DFT results

When intermetallic Pd7Au5 [P-4m2, tetragonal] is calculated with DFT (r2SCAN), the calculated density is 15.00 g/cc, the ΔE vs. competing phases is 6 meV atom⁻¹, the E_coh per atom is 3.90 eV atom⁻¹ and the density of states at the Fermi energy is 0.77 per eV per atom.
We ran hybrid DFT (HSE06) on CuAu2SbS4 [I-42m, tetragonal] and found that its net magnetic moment μ is 0.00 Bohr magnetons per atom.
We ran DFT (r2SCAN) on Hf36SnSi17C18 [P-6m2] and found that its calculated density is 10.73 g/cc, its ΔE vs. competing phases is 126 meV atom⁻¹, its E_coh per atom is 7.07 eV atom⁻¹ and its density of states at the Fermi energy is 0.36 per eV per atom.
When IrGe [Pnma] is calculated with DFT (r2SCAN), the average energy of a set of vacancies is 1.51 eV.
When Li2Zn2W2O9 [P-3c1] (pair: Li Zn) is calculated with PET-MAD, in a cluster expansion on structures that the potential relaxed and DFT didn't, the cluster-expansion ordering energy based on a machine-learned interatomic potential is 5 meV atom⁻¹.
We ran DFT (r2SCAN) on Tl2Pt2O7 [Fd-3m] (no spin) and found that its E_form is -0.85 eV atom⁻¹.
When eitelite Na2Mg(CO3)2 is calculated with r2SCAN+rVV10, the shear modulus of elasticity is 43 GPa and the elastic modulus is 110 GPa.
When La2NiP [Cmcm] is calculated with DFT (r2SCAN), the calculated density is 5.78 g/cc, the ΔE vs. competing phases is 37 meV atom⁻¹, the E_coh per atom is 4.98 eV atom⁻¹ and the density of states at the Fermi energy is 0.57 per eV per atom.
We ran hybrid DFT (HSE06) on OsSbTe [P21/c] and found that its calculated smallest direct gap is 1.79 eV.
When the (110) surface of CuGa5Se8 [C2] is calculated with DFT (r2SCAN), the surface energy σ is 0.50 J m-2.
We ran r2SCAN+rVV10 on a (0001)-oriented surface of U2C2Se [P-3m1, trigonal] and found that its electron work function is 4.79 eV.
When a (10-10)-oriented surface of Zr5AuSb3 (zirconium gold antimonide) [P63/mcm, hexagonal] is calculated with DFT (r2SCAN), the surface energy σ is 1.23 J m-2.
When BiMoO4 (bismuth molybdenum oxide) [Cmcm, orthorhombic] is calculated with DFT (r2SCAN), the bulk modulus B is 136 GPa.
We ran DFT (r2SCAN) on Cu21Ag19 [P1] and found that its shear modulus of elasticity is 35 GPa and its elastic modulus is 95 GPa.
When Li3Cr2VO6 [C2/m] is calculated with r2SCAN+U, the highest magnetic moment on any atom is 2.41 Bohr magnetons, the magnetization is 0.00 T and the ferromagnetic stabilization energy relative to the lowest competing magnetic order is -50 meV per magnetic atom.
When a (210)-oriented surface of WGe2 (tungsten germanide) [Pnma, orthorhombic] is calculated with DFT (r2SCAN), the electron work function is 4.62 eV.